Calculated properties

tetragonal Fe₃Hg (P4₂/mcm) / a learned potential, on slabs that it relaxed and DFT didn't / average surface energy of the equilibrium crystal shape from slabs relaxed with a machine-learned potential rather than DFT 1.33 J/m2 / area fraction of the dominant facet family in the Wulff shape (MLIP-relaxed slabs, no DFT relaxation) 57 % / Wulff shape flatness (MLIP-relaxed slabs, no DFT relaxation) 1 / equilibrium crystal shape (ECS) elongation from MLFF-relaxed slabs without DFT relaxation 1.28 / equilibrium morphology sphericity (slabs optimised by ML potential, not by DFT) 0.90